[HSE] monoclinic HfO₂, zirconium-tantalum pair (Zr_Hf–Ta_Hf), charge 0, spin 1/2, about C1 symmetry, nucleus: Zr with 7 O at 2.04 to 2.28 Å, part of the defect, 3.4 Å from the atom with the most spin (remark: hardly checked against measurements for such a metal; the isotropic part is numerically unsure by about 3 MHz; the isotropic part lacks core polarization): isotropic ⁹¹Zr hyperfine coupling a = 3.59 MHz
[optB88-vdW//rev-vdW-DF2] CH3CH2O adsorbed on Rh(111) precovered with 1.9 acac per nm², 1.57 nm² cell, acac: acetylacetonate (remark: the same calculation in rev-vdW-DF2 missed its lab check on clean surfaces): formation energy (against CH4(g), H2O(g) and H2(g)) = 1.18 eV
[harmonic transition-state theory on optB88-vdW//rev-vdW-DF2] (CH₃)₃CNH₂* → CH₃C(CH₂)(CH₃)NH₂* + H* on Mo(110) already carrying 10.7 × 10¹⁴ F adatoms/cm², supercell area of 1.12 nm² (remark: the same calculation in rev-vdW-DF2 missed its lab check on clean surfaces' barriers; the layer has a lower arrangement that the search missed; the layer rearranges into a higher form than its reference, and a lower one may exist; any barrier to entering the layer is left out; may be too fast, as any rise to the separated fragments isn't counted): log10 of the reaction probability per collision from the gas (300 °C, if the layer doesn't block it) = -0.1
[binary-encounter-Bethe (BEB) theory on G0W0 levels//ωB97X-D3(BJ)] gaseous CH2FCH2, name: 2-fluoroethyl radical (remark: this method missed its lab check): peak total electron-impact ionization cross section = 6.46 Å²
[r²SCAN] amorphous ternary oxide containing gallium and zinc in a mole ratio of 1 to 2, O atom (bonded to 2 Ga and 2 Zn; 3.12 Å from the defect) at an O vacancy with one H 2.6 Å away (charge -1; as H on metal; the missing O was bonded to 4 Zn; the metals nearest to the vacant site are Zn at 1.5 Å, Zn at 1.6 Å, Zn at 1.8 Å, Zn at 2.1 Å and Zn at 3.5 Å) (remark: not checked against measurements; a learned potential made the glass; metals trap two of the electrons, and in HSE06 such forms are almost never as stable as charge +1; without the cell's charged background, about 0.2 eV higher per unit of positive charge; with the core hole its sign may differ): initial-state O 1s binding-energy shift (relative to its element's mean in the defect-free film) = -0.13 eV, initial-state O 1s binding-energy shift (relative to the same atom without the defect) = -0.15 eV
[LAK on r²SCAN geometries] amorphous oxide with a metal composition of In:Ga:Zn = 3:1:1, O atom (bonded to 1 In and 1 Ga at 1.81 to 2.04 Å), melt-quench model no. 8, without defects (remark: such values missed their lab check; a learned potential made the glass): quadrupole coupling C_Q of ¹⁷O = 4.72 MHz
[r²SCAN on r²SCAN+rVV10 geometries] Si₀.₅Ge₀.₅(100)-p(2×2) (clean, asymmetric-dimer model), surface Si atom (bonded to 2 Si and Ge, and to Cl and Ti of the adsorbate; 0.7 Å below the adsorbate-free surface's top heavy atom) beside reacted TiCl4 (split into Cl3Ti (on Ge and Si) and Cl (on Si)), surface coverage 0.82 nm⁻² (remark: one random arrangement of the alloy; other products may be lower): Bader charge of Si (ground state) = 0.24 e, Bader charge of Si (with the core hole, counting its charge) = -0.56 e
[HSE06-D3//r²SCAN+rVV10] Ta(NMe2)5 adsorbed on Si(111), with one Cl on each top Si atom, associative (non-dissociative) adsorption at 0.87 nm⁻² (remark: not checked against measurements; the gap nearly closes, so it's sensitive to the cell and method): adsorption energy (negative if bound) = -0.69 eV
[RPBE on r²SCAN geometries] La atom dissolved interstitially in amorphous Ta₄₀W₃₅Si₂₅, geometry-optimized from the largest cavities, site average (remark: the same calculation in r2SCAN missed its lab check; a learned potential made the glass; the glass settled further at some sites; single hops understate the barrier to diffusion): barrier of the easiest single hop = 2.95 eV, solution energy at the easiest hop's saddle (against bulk La) = 6.03 eV
[harmonic transition-state theory on rev-vdW-DF2] *Al(CH₃)₃ decomposition to *Al(CH₃)₂ + *CH₃ over the Al-terminated (110) facet of Al₃Ti already covered by 8.6 Br adatoms per nm², supercell area of 1.4 nm² (remark: this method missed its lab check on clean surfaces' barriers; the layer has a lower arrangement that the search missed; the surface itself rearranges; counts from the reactant's rearranged layer; the top may be too high, as its layer is in a higher form than the reactant's; may include a further rebuilding of the surface; any barrier to entering the layer is left out): log10 of the reaction probability per collision from the gas (300 °C, if the layer doesn't block it) = -8.8
[LAK with a full core hole on r²SCAN geometries] amorphous In-Ga-Zn oxide (In:Ga:Zn = 5:1:6), O atom (neighbours Ga at 1.85 Å (which has 4 O), Zn at 2.10 Å (4 O), Zn at 2.11 Å (4 O), In at 2.48 Å (6 O); 1.64 Å from the defect) at an O vacancy (charge +2; the missing O was bonded to 1 In, 1 Ga and 2 Zn; nearest metals Zn at 1.9 Å, Zn at 2.2 Å, Ga at 2.4 Å, In at 2.6 Å and Zn at 3.1 Å) (remark: such values missed their lab check; a learned potential made the glass): shift of the onset of the O K-edge absorption (relative to the same atom without the defect) = -0.45 eV, shift of the centroid of the O K-edge absorption (relative to the same atom without the defect) = -0.44 eV
[rev-vdW-DF2] substitutional Ta at a Si site of the coincidence interface joining Si-terminated CoSi₂(111) to two graphene layers, solute coverage of one atom per 1.10 nm², surface unit cells matched 3:7, relative rotation 10.9°, 0.1% and 0.1% strain on graphene (remark: not checked against measurements; an idealized interface, with no sites tried inside the graphene): segregation energy from a substitutional site in bulk CoSi2 (negative if bound) (most stable site) = -0.22 eV
[HSE] Hf₀.₂₅Zr₀.₇₅O₂:Ga (Pca2₁, 6.25% cation-site substitution, 1.56% of O sites vacant for charge balance), zero pressure, one Zr₂₃Hf₇Ga₂O₆₃ SQS (remark: not checked against measurements): Hill bulk modulus = 193 GPa, Hill shear modulus = 91 GPa
[HSE06-D3(BJ) on r²SCAN+rVV10 geometries] system of one O atom and an unsupported 1H-WSe₂ monolayer with one vacant Se site in its upper face, incident from below, resting where it lands: calculated gap between the filled and empty levels at Γ (in a periodic sheet of 80 atoms) = 1.66 eV
[binary-encounter-Bethe (BEB) theory on G0W0 levels//ωB97X-D3(BJ)] gaseous Co(MeCp)(CO), name: carbonyl(methylcyclopentadienyl)cobalt (remark: not checked against measurements): total electron-impact ionization cross section at 8 eV = 0.0784 Å², total electron-impact ionization cross section at 10 eV = 0.769 Å², total electron-impact ionization cross section at 12 eV = 1.64 Å², total electron-impact ionization cross section at 15 eV = 3.50 Å², total electron-impact ionization cross section at 20 eV = 7.69 Å², total electron-impact ionization cross section at 30 eV = 14.2 Å²
[r²SCAN on HSE06 geometries] Ge, sulfur-aluminum pair (S_Ge–Al_Ge), at the measured lattice, charge 0, spin 1/2, about C3v symmetry, nucleus: Ge with 4 Ge at 2.45 Å, 6.1 Å from the atom with the most spin, mean of 6 alike (remark: the cell is far too small for this state; sensitive to the k-mesh): net spin on the atom (in its Voronoi cell) = 0.013 electrons
[r²SCAN] Ni₂Si in Pnma, orthorhombic, vacancy-assisted niobium migration, substitutional on the Ni site, paired with a Ni vacancy, b < a < c setting: Bader charge of Nb (in the lowest state) = 1.14 e, magnetic moment of Nb (in the lowest state) = 0 μB, relaxation volume (in the lowest state) = 5.0 Å³, shortest Nb-Si distance (in the lowest state) = 2.53 Å, shortest Nb-Ni distance (in the lowest state) = 2.62 Å
[harmonic transition-state theory on r²SCAN+rVV10//rev-vdW-DF2] splitting of chemisorbed SiF₃I into adsorbed SiF₃ and an iodine adatom on Si-terminated Mo₅Si₃(110) (remark: the same calculation in rev-vdW-DF2 missed its lab check on barriers): log10 of the forward rate constant in s⁻¹ (200 °C) = 10.1, log10 of the forward rate constant in s⁻¹ (300 °C) = 10.5, log10 of the forward rate constant in s⁻¹ (400 °C) = 10.8, log10 of the backward rate constant in s⁻¹ (300 °C, per site at unit coverages) = -5.6, log10 of the reaction probability per collision from the gas (300 °C) = -2.3
[PW6B95-D3(BJ)//ωB97X-D3(BJ)] gas-phase ligand-exchange reaction Al(C₂H₅)₂F + Zn(C₂H₅)₂ → Al(C₂H₅)₃ + Zn(C₂H₅)F (remark: not checked against measurements): reaction enthalpy at 298 K = 86.0 kJ/mol
[HSE06-D3(BJ)//r²SCAN+rVV10] 4H-SiC(0001) fully terminated by H on the top-layer Si atoms, one per atom, reaction Si-H* + InMe3 → Si-InMe2* + CH4 (ligand exchange on a hydrogen-ended surface), cell area 0.98 nm² (remark: on the hexagonally stacked one of this polytype's two terraces): lowest unoccupied level of the slab (after the step, with any gaseous product gone, relative to vacuum) = -2.98 eV
[DFT-LDA] cubic rocksalt (B1) ZnO with sodium and indium substituting 8.33% and 8.33% of the cations, respectively, zero pressure, one Zn₄₀Na₄In₄O₄₈ SQS (remark: the same calculation in r2SCAN+rVV10 missed its lab check): energy relative to the wurtzite phase = 100.1 meV per formula unit
[DD-r²SCAN] HfZrO4 in Pc, W on Hf's site next to interstitial H, net spin 1 μB at charge -2 and 0 μB at charge -3, in a metastable form at charge -3 (remark: the host also self-traps holes; such values missed their lab check): vertical emission energy if radiative (hole capture at charge -3) = 4.95 eV
[ωB97X-D3(BJ)] intermediate local minimum on the potential energy surface of the gas-phase protolysis Pt(OH)F₅ + H₂O → Pt(OH)₂F₄ + HF, triplet, whose only reacting bonds are the old Pt-F and the new H-F: H-F distance (bond that the reaction forms) = 0.96 Å, H-F Mayer bond order (bond that the reaction forms) = 0.86
[HSE06 on r²SCAN geometries] amorphous ternary oxide containing indium and gallium in a mole ratio of 1 to 2, O atom (bonded to 1 In and 2 Ga; 2.79 Å from the defect) at an O vacancy (charge +2; the missing O was bonded to 3 Ga; nearest metals Ga at 2.0 Å, Ga at 2.1 Å, Ga at 2.2 Å, In at 3.2 Å and Ga at 3.7 Å) (remark: such values missed their lab check; a learned potential made the glass; includes a lasting rearrangement of the glass): quadrupole coupling C_Q of ¹⁷O = 4.62 MHz
[HSE] HfSiO4 in I41/amd, Al on Si's site next to Ti on Hf's site, in its lowest form at each charge (remark: not checked against measurements): relaxation volume (charge 0) = -1.6 Å³
[GGA-PBEsol] TiSi₂ in Fddd, orthorhombic, randomly distributed substitutional W on Ti sites, 36% of Ti sites, equivalent to 11.9 per 100 total lattice sites: density of states at the Fermi level = 0.35 states/(eV atom)
[GGA-PBEsol] amorphous InGaZnO₄ with a surface OH density of 6.9 nm⁻², band of the Hf-O stretch of O bonded to Hf and two Zn (mixed with the Zn-O stretch of O bonded to Hf and two Zn; skeletal bend at Zn bonded to four O; one mode per cell) at the reacting site after the step O-HfCl3* + H2O → O-HfCl2(OH)* + HCl (earlier: HfCl4 binds at O-H and loses Cl as HCl), 1.2 nm² surface cell (remark: such values missed their lab check in r2SCAN+rVV10; one small patch, and a learned potential made the glass; other bonds also changed, which the equation doesn't show; the product may have lower forms): harmonic wavenumber = 751 cm-1
[rev-vdW-DF2] Ir(100) with adsorbed CHCHCCHCCH: shortest bond from adsorbate C to surface Ir = 2.00 Å, longest C-C bond length within the adsorbate = 1.50 Å
[r²SCAN] amorphous oxide with a metal composition of In:Ga:Zn = 3:1:2, In atom (bonded to 6 O; 2.48 Å from the defect) at interstitial H (charge -1; as a hydroxyl; nearest metals In at 2.5 Å, In at 2.6 Å, Zn at 2.6 Å, Zn at 2.7 Å and Zn at 2.7 Å) (remark: such values missed their lab check, which had only other elements; a learned potential made the glass; metals trap two of the electrons, and in HSE06 such forms are almost never as stable as charge +1; includes a lasting rearrangement of the glass): quadrupole coupling C_Q of ¹¹⁵In = -227 MHz, field-gradient asymmetry η = 0.55
[HISS] rutile SnO₂, nitrogen substitutional on oxygen (N_O), total spin moment of 0 μB in the +5 charge state and 1 μB in the +4 charge state (remark: it has rearranged away from the named sites; the same atoms are lower as another defect; an unsure charge correction): mass-weighted displacement ΔQ between the charge states (+5/+4) = 3.82 amu^½ Å, largest displacement of an atom between the charge states (+5/+4) = 0.22 Å
[rev-vdW-DF2] bilayer of GaSe-type GaInS2 (S-Ga-In-S from the bottom) on GaSe in AbbA CbbC stacking, registry given bottom first, anions in caps, strained to a shared lattice constant a (remark: not checked against measurements): electrostatic potential step (vacuum above minus below) = -347.7 mV, interlayer shear mode of rigid layers = 15.5 cm-1, interlayer breathing mode of rigid layers = 25.3 cm-1
[HSE] monoclinic Ga₂O₃, lithium-calcium pair (Liᵢ–Ca_Ga), charge-state-specific ground-state geometry (remark: not checked against measurements): relaxation volume (charge +1, Fermi level at the valence band top) = 19.3 Å³, relaxation volume (charge +1, Fermi level at the conduction band bottom) = 26.7 Å³